Calculations on the reaction AlH3(N(CH3)3)* → AlH3* + N(CH3)3* on Mo(110) precovered with 10.7 F per nm² (1.12 nm² cell) with r²SCAN+rVV10//rev-vdW-DF2 (remark: the same calculation in rev-vdW-DF2 missed its lab check on clean surfaces' barriers; the layer has a lower arrangement that the search missed; the barrier may be too high, as the path starts above the reactants' lowest state; the layer rearranges into a higher form than its reference, and a lower one may exist; the clean surface was searched harder than the layer; only an estimate, as no saddle converged) yield an ETS(covered) − ETS(clean), both relative to the gas phase of 0.72 eV.
Calculations on the ALD surface step H2* + O* → OH* + H* on Ru(0001) with 11.8 nm⁻² of preadsorbed O (1.02 nm² cell) with rev-vdW-DF2 (remark: this method missed its lab check on clean surfaces' barriers; it binds differently on the clean surface) yield an ETS(covered) − ETS(clean), both relative to the gas phase of 1.39 eV.
With rev-vdW-DF2, we obtain for *HCOOH → *HCOO + *H on CO*-precovered Rh(111), 6.0 CO* nm⁻² (1.01 nm² cell) (remark: this method missed its lab check on clean surfaces' barriers; the clean surface's value is doubtful) an ETS(covered) − ETS(clean), both relative to the gas phase of -0.07 eV.
With rev-vdW-DF2, we obtain for the reaction SiCl* + H* → HCl* + Si* on Si-terminated tetragonal MoSi2(112) precovered with 14.5 O per nm² (1.24 nm² cell) (remark: this method missed its lab check on clean surfaces' barriers; the layer has a lower arrangement that the search missed; the barrier may be too high, as the path starts above the reactants' lowest state; the surface itself rearranges; the layer rearranges into a higher form than its reference, and a lower one may exist; may include a further rebuilding of the surface) an ETS(covered) − ETS(clean), both relative to the gas phase of 2.64 eV.
With RPBE//rev-vdW-DF2, we obtain for the reaction SiH4* → SiH3* + H* on Co/Si-terminated CoSi(100) precovered with 8.5 Cl per nm² (1.17 nm² cell) (remark: the surface itself rearranges; it binds differently on the clean surface; the clean surface's value is doubtful) an ETS(covered) − ETS(clean), both relative to the gas phase of 2.16 eV.
Calculations on the reaction Al(CH3)3* → Al(CH3)2* + CH3* on Al/Ni-terminated NiAl(110) precovered with 0.6 iPr-amd per nm² (1.64 nm² cell, iPr-amd: N,N'-diisopropylacetamidinate) with RPBE//rev-vdW-DF2 (remark: the clean surface's cell may differ in width) yield an ETS(covered) − ETS(clean), both relative to the gas phase of 0.17 eV.
Calculations on Al(CH3)2ClI* dissociation to Al(CH3)2Cl* + I* over Cl-precovered (8.2 nm⁻²), Al-terminated θ-CuAl2(001) (1.46 nm² cell) with optB88-vdW//rev-vdW-DF2 (remark: the same calculation in rev-vdW-DF2 missed its lab check on clean surfaces' barriers; the surface itself rearranges; the layer rearranges into a higher form than its reference, and a lower one may exist; only an estimate, as no saddle converged; it binds differently on the clean surface) yield an ETS(covered) − ETS(clean), both relative to the gas phase of 1.50 eV.
Calculations on the splitting of surface-bound SiH into hydrogen and silicon adatoms on the (211) face of iridium precovered with 14.6 fluorine atoms per square nanometer (1.09 nm² cell) with r²SCAN+rVV10//rev-vdW-DF2 (remark: the same calculation in rev-vdW-DF2 missed its lab check on clean surfaces' barriers; the layer has a lower arrangement that the search missed; the layer rearranges into a higher form than its reference, and a lower one may exist; a reactant or product has no intact minimum) yield an ETS(covered) − ETS(clean), both relative to the gas phase of 3.27 eV.
Calculations on the reaction dmap* → CH3N(CH3)CH2C(CH3)O* + H* on Ni/Si-terminated NiSi(111) precovered with 10.4 O per nm² (1.16 nm² cell, dmap: 1-dimethylamino-2-propoxide) with rev-vdW-DF2 (remark: this method missed its lab check on clean surfaces' barriers; the layer has a lower arrangement that the search missed; the surface itself rearranges; the layer rearranges into a lower form than its reference; the search may have missed a lower arrangement of the layer; may include a further rebuilding of the surface) yield an ETS(covered) − ETS(clean), both relative to the gas phase of -0.10 eV.
Calculations on the reaction ScCl3* + Al* → ScCl2* + AlCl* on Al/Sc-terminated Al3Sc(111) precovered with 16.4 Al per nm² (1.16 nm² cell) with r²SCAN+rVV10//rev-vdW-DF2 (remark: the same calculation in rev-vdW-DF2 missed its lab check on clean surfaces' barriers; the surface itself rearranges; the layer rearranges into a lower form than its reference) yield an ETS(covered) − ETS(clean), both relative to the gas phase of 0.75 eV.
With optB88-vdW//rev-vdW-DF2, we obtain for the reaction Ti(N(CH3)2)2Cl2* → Ti(N(CH3)2)Cl2* + N(CH3)2* on Si-terminated C54-TiSi2(111) precovered with 17.6 Si per nm² (1.36 nm² cell) (remark: the same calculation in rev-vdW-DF2 missed its lab check on clean surfaces' barriers; the layer has a lower arrangement that the search missed; the saddle has no imaginary mode on a rigid slab; counts from the reactant's rearranged layer; the search may have missed a lower arrangement of the layer; DFT didn't follow the whole path; it binds differently on the clean surface) an ETS(covered) − ETS(clean), both relative to the gas phase of 0.60 eV.